- intermediate of HF/H$_{3}$O⁺-mediated Ga-N bond scission in GaCl$_{2}$(H$_{2}$O)-NHGa(OH)$_{2}$(H$_{2}$O), a cluster model of GaN, in aqueous solution, 3 further explicit waters, etchant at 1 mol/L, its parts already together, a path on which the metal first binds the new group; at this point: with the bond whole and a new group other than water on the metal: ωB97M-V/SMD//B3LYP-D4 WBI of the Ga–N bond to the leaving group 0.56, IAO atomic charge at the Ga centre 1.09 e, IAO charge q(N) of the leaving atom -0.95 e, Wiberg index of the Ga–F bond just formed 0.49